Simulation summary

HgZn3 (space group Pm-3m) | G₀W₀@r2SCAN | G0W0 quasiparticle lifetime of electrons 2 eV above the Fermi level 15.5 fs | electron IMFP at 2 eV (G0W0) 24.8 nm | electron IMFP at 5 eV (G0W0) 5.4 nm | quasihole lifetime at 2 eV from one-shot GW 14.5 fs | inelastic scattering length of holes at 2 eV in the G0W0 approximation 21.3 nm
BONH2 (space group Cc) | DFT (r2SCAN) | ΔEf -1.23 eV/atom
monoclinic Zr6C5N (space group C2/m) | DFT (r2SCAN) | total magnetic moment per atom 0.00 Bohr magnetons per atom
Zr7TiNi4 (space group Imma) | DFT (r2SCAN) | compression modulus 122 GPa
rhombohedral dicalcium nitride (space group R-3m) | optB86b-vdW | total magnetic moment per atom 0.00 Bohr magnetons per atom
NbCu3 (space group P6/mmm) | a learned potential, on a structure that the potential relaxed and DFT didn't | MLIP-relaxed volume (no DFT relaxation) 13.70 Å^3/atom | ΔEf with both energy and relaxation from an ML potential instead of DFT 0.257 eV/atom | energy relative to competing phases from a machine-learning potential, on a geometry optimized with the potential but not with DFT 257 meV atom⁻¹
cubic nickel oxide Ni3O4 (space group Fd-3m) | DFT (r2SCAN) | density 5.98 g/cm³ | cohesive energy per atom 4.74 eV/atom | electronic density of states at the Fermi level N(EF) 0.448 per eV per atom
rhombohedral indium aluminum oxide InAlO3 (01-15) surface (space group R3c) | DFT (r2SCAN) | surface energy 1.71 J m-2
monoclinic CuB6Se2 (space group C2/c), temperature: 300 | Boltzmann equation in PET-MAD, on a structure that the potential relaxed and DFT didn't | mean lattice thermal conductivity κL at 300 K (BTE, machine learning potential) 3.26 W m-1 K-1 | Tr(κL)/3 of the isotope-pure crystal at 300 K from the phonon Boltzmann equation with an ML interatomic potential 4.32 W m-1 K-1 | mean frequency-normalised phonon linewidth at 300 K from MLIP-based Boltzmann transport 1.97 % | MLIP-BTE fraction of phonon thermal conductivity arising from intermode tunneling at 300 K 8.04 % | 4ph share of the total scattering rate of heat-carrying phonons at 300 K (phonon BTE with an ML potential) 4.3 % | phonon mean free path at which the normalized cumulative κL reaches 0.5 (BTE with an MLFF, T = 300 K) 10.8 nm
cubic K2SiC (space group Fd-3m) | hybrid DFT (HSE06) | volume per atom 33.3 Å^3/atom
tetragonal beryllium antimonide BeSb2 (space group I4_1/amd) | DFT (r2SCAN) | density 5.35 g/cm³ | cohesive energy per atom 2.97 eV/atom | electronic density of states at the Fermi level N(EF) 0.02 per eV per atom
Ca3Hf2N4 (space group P-3m1) | DFT (r2SCAN) | density 6.48 g/cm³ | decomposition energy ΔEd (compound minus competing phases) 47 meV atom⁻¹ | cohesive energy per atom 5.81 eV/atom | electronic density of states at the Fermi level N(EF) 0.19 per eV per atom
tetragonal magnesium tungsten oxide Mg4WO5 (space group I4/m) | r2SCAN+U | ΔEf -2.41 eV/atom
tetragonal strontium lead selenide SrPbSe2 (space group I4_1/amd) | hybrid DFT (HSE06) | theoretical minimum direct band gap 2.04 eV | theoretical Eg^SOC 1.37 eV
trigonal potassium sodium tin antimonide KNaSn2Sb2 (space group P3m1) | hybrid DFT (HSE06) | theoretical minimum direct band gap 0.72 eV
monoclinic TlCoPO4 (space group P2_1) | r2SCAN+U | theoretical minimum direct band gap 3.73 eV